Computed values

Crystal; Symmetry; Functional; Result
Fr2KAmF6; Fm-3m, cubic; r²SCAN; "magnitude of the Am spin magnetic moment with spin-orbit coupling 5.19 μ_B; net spin magnetisation including spin-orbit coupling 5.83 μB per formula unit"
KCuPu2Cl8; P-1, triclinic; r²SCAN+rVV10; "magnitude of the Pu spin magnetic moment with spin-orbit coupling 4.58 μ_B; net spin magnetisation including spin-orbit coupling 9.71 μB per formula unit"
Sn2NbCl8; C2/m; r²SCAN+rVV10; magnitude of the Nb spin magnetic moment with spin-orbit coupling 0.58 μ_B
Sr2AlOsO6; Fm-3m, cubic; r²SCAN; magnitude of the Os spin magnetic moment with spin-orbit coupling 1.24 μ_B
SrLaFeSnO6; Pc, monoclinic; r²SCAN+U; magnitude of the Fe spin magnetic moment with spin-orbit coupling 4.00 μ_B
NiSnO3 (nickel stannate); R-3, rhombohedral; r²SCAN+U; magnitude of the Ni spin magnetic moment with spin-orbit coupling 1.71 μ_B
RaAc2MnS5; I4/mcm, tetragonal; r²SCAN+rVV10; magnitude of the Mn spin magnetic moment with spin-orbit coupling 4.01 μ_B
NiRh2Ir; Pmmm, orthorhombic; r²SCAN; "magnitude of the Ni spin magnetic moment with spin-orbit coupling 0.71 μ_B; magnitude of the Rh spin magnetic moment with spin-orbit coupling 0.21 μ_B"
CrRh12Ir3; P4/mmm, tetragonal; r²SCAN; "magnitude of the Cr spin magnetic moment with spin-orbit coupling 2.70 μ_B; net spin magnetisation including spin-orbit coupling 1.30 μB per formula unit"
PdNpI6; C2/m, monoclinic; r²SCAN+rVV10; magnitude of the Np spin magnetic moment with spin-orbit coupling 3.01 μ_B
MnNi14Sb; P4/mmm; r²SCAN; "magnitude of the Mn spin magnetic moment with spin-orbit coupling 3.63 μ_B; net spin magnetisation including spin-orbit coupling 11.59 μB per formula unit"
BaWF6; C2/m; r²SCAN+U; "magnitude of the W spin magnetic moment with spin-orbit coupling 0.89 μ_B; net spin magnetisation including spin-orbit coupling 1.95 μB per formula unit"
RaCuCmSe3; Cmcm, orthorhombic; r²SCAN+rVV10; magnitude of the Cm spin magnetic moment with spin-orbit coupling 6.53 μ_B
Fe2RhPt8; C2/m, monoclinic; r²SCAN; "magnitude of the Fe spin magnetic moment with spin-orbit coupling 3.45 μ_B; magnitude of the Rh spin magnetic moment with spin-orbit coupling 0.68 μ_B; magnitude of the Pt spin magnetic moment with spin-orbit coupling 0.31 μ_B; net spin magnetisation including spin-orbit coupling 9.79 μB per formula unit"
Na3Sr2WO6; C2/m; r²SCAN+U; magnitude of the W spin magnetic moment with spin-orbit coupling 0.42 μ_B
Hf3TiRh2; P4/mmm; r²SCAN; magnitude of the Ti spin magnetic moment with spin-orbit coupling 1.28 μ_B
CoNi2Pt4Cu; P4mm, tetragonal; r²SCAN; "magnitude of the Co spin magnetic moment with spin-orbit coupling 2.20 μ_B; magnitude of the Ni spin magnetic moment with spin-orbit coupling 0.94 μ_B; net spin magnetisation including spin-orbit coupling 5.07 μB per formula unit"
MnFeSn; Cmcm; r²SCAN; "magnitude of the Mn spin magnetic moment with spin-orbit coupling 3.69 μ_B; magnitude of the Fe spin magnetic moment with spin-orbit coupling 2.53 μ_B"
V2CrIrN; P4/mmm, tetragonal; r²SCAN; "magnitude of the Cr spin magnetic moment with spin-orbit coupling 1.79 μ_B; net spin magnetisation including spin-orbit coupling 0.21 μB per formula unit"
Hf6MnAu2; Pmc2_1, orthorhombic; r²SCAN; magnitude of the Mn spin magnetic moment with spin-orbit coupling 1.02 μ_B
CaGa3CmO7; P2_1, monoclinic; r²SCAN; magnitude of the Cm spin magnetic moment with spin-orbit coupling 6.24 μ_B
PbMn5Cl12; C2/m, monoclinic; r²SCAN+U+rVV10; "magnitude of the Mn spin magnetic moment with spin-orbit coupling 4.51 μ_B; net spin magnetisation including spin-orbit coupling 5.00 μB per formula unit"
NaMnNpBr6; P-31c, trigonal; r²SCAN+U+rVV10; "magnitude of the Mn spin magnetic moment with spin-orbit coupling 4.56 μ_B; magnitude of the Np spin magnetic moment with spin-orbit coupling 3.62 μ_B"
Pb2NiPuO8; Cmmm, orthorhombic; r²SCAN+U; "magnitude of the Ni spin magnetic moment with spin-orbit coupling 1.70 μ_B; magnitude of the Pu spin magnetic moment with spin-orbit coupling 1.95 μ_B"
KNa2NpO4; Fmmm; r²SCAN+U; magnitude of the Np spin magnetic moment with spin-orbit coupling 1.59 μ_B
CaIn2UTe4; P2/m, monoclinic; r²SCAN+rVV10; "magnitude of the U spin magnetic moment with spin-orbit coupling 2.20 μ_B; net spin magnetisation including spin-orbit coupling 2.11 μB per formula unit"
AgPdTeO6; P-31c, trigonal; r²SCAN; "magnitude of the Ag spin magnetic moment with spin-orbit coupling 0.44 μ_B; net spin magnetisation including spin-orbit coupling 0.99 μB per formula unit"
Li2AcUF8; I-4, tetragonal; r²SCAN+U; "magnitude of the U spin magnetic moment with spin-orbit coupling 2.43 μ_B; net spin magnetisation including spin-orbit coupling 2.90 μB per formula unit"
K2U2PuTe6; C2/m; r²SCAN+rVV10; "magnitude of the U spin magnetic moment with spin-orbit coupling 2.34 μ_B; magnitude of the Pu spin magnetic moment with spin-orbit coupling 4.77 μ_B; net spin magnetisation including spin-orbit coupling 9.65 μB per formula unit"
Ta2V3Co; R-3m; r²SCAN; "magnitude of the Co spin magnetic moment with spin-orbit coupling 1.09 μ_B; net spin magnetisation including spin-orbit coupling 1.45 μB per formula unit"
TlMgMnBr5; C2/c; r²SCAN+U+rVV10; magnitude of the Mn spin magnetic moment with spin-orbit coupling 4.42 μ_B
PuCuSbH; P3m1, trigonal; r²SCAN; magnitude of the Pu spin magnetic moment with spin-orbit coupling 4.41 μ_B